DFT-LDA gives a substitutional antimony atom (SbP) in a sheet of phosphorus (1 in 32) (remark: doubtful) an electron affinity (EA) of 4.70 eV.

GGA-PBEsol gives a neutral Ti vacancy (site 1 of 3) in Ti4CN3 (Pmmm) (32-atom cell, from the pure elements) (remark: doubtful: it includes the strain energy of another functional's geometry) a ΔEf of 5.05 eV.

HSE06@PBE predicts that HfZrS3Se (P3m1) has a calculated largest gap near EF of 1.326 eV and a calculated energy of the lowest unoccupied state relative to the highest occupied state of 1.326 eV.

GGA-PBEsol gives SrPb₂F₆ (#164) a mean electronic dielectric constant ε∞ of 3.025, a long-wavelength index of refraction (isotropic average) of 1.739 and a birefringence (ne − no) of -0.020.

GGA-PBEsol predicts that wolframite InTaO4 (P2/c) has a static dielectric constant of 18.1.

GGA-PBEsol predicts that ordered Rb₀.₅K₀.₅Sn₄P₃O₁₂ (#146) (remark: doubtful: the result may have an error that comes from the set-up or the analysis) has a conduction-band effective mass of 3.66 m₀.

PET-OMat-S+D3(BJ) (machine-learned potential) predicts that an indium atom occupying a mercury lattice site (InHg) (next to 3 S and 1 Te) in Hg₃S₂Te (#156) (1 in 12) has an energy of substitution of -0.74 eV.

r2SCAN+rVV10 predicts that the (010) surface of Hg3ZnSe2Te2 (Cm) (4.4 Å film) has an ionization energy of 5.42 eV.

GGA-PBEsol predicts that the (100) face of costibite (cobalt antimony sulfide) (3.6 Å film) has an ionization energy of 4.82 eV.

GGA-PBE gives a slab cut parallel to the (101̄0) plane of gallium(III) nitride (about 8 Å thick) an electron affinity (EA) of 3.96 eV.

r²SCAN predicts that I substituting for Se in zinc-blende MgSe (F-43m) (6.25% I) has a cell parameter a of 5.993 Å, an average distance from the dopant site to its 4 nearest neighbors of 3.002 Å and a lattice volume change on a per-atom basis of 2.791 %.

r²SCAN gives a neutral selenium self-interstitial (Seᵢ) in Sn₂GeSeTe₂ (#156) (24-atom cell, from the pure elements) a ΔEf of 1.39 eV.